First-principles data

According to DD-RSH-CAM, interstitial Cr (Cr_i) in cristobalite-like GeSe2 (I-42d) (remark: this charge state isn't settled) has a distance between Cr and its nearest neighbor Se in the +2 charge state of 2.54 angstrom, a distance between Cr and its nearest neighbor Se in the +1 charge state of 2.61 angstrom, a distance between Cr and its nearest neighbor Se in the 0 charge state of 2.53 angstrom, a distance between Cr and its nearest neighbor Se in the -1 charge state of 2.53 angstrom and a distance between Cr and its nearest neighbor Se in the -4 charge state of 2.49 angstrom.